According to DFT (PBEsol), Ag1 Co1 Cu2 (Pmmm) (remark: doubtful) has a Fermi-surface average of vF of 2.502 10⁵ m/s.

According to DFT (r2SCAN), Ga1 In1 N1 Sb1 (R3m) (-1.6% uniaxial deformation along [0001]) (remark: doubtful) has a Fermi-surface average of vF of 4.847 10⁵ m/s.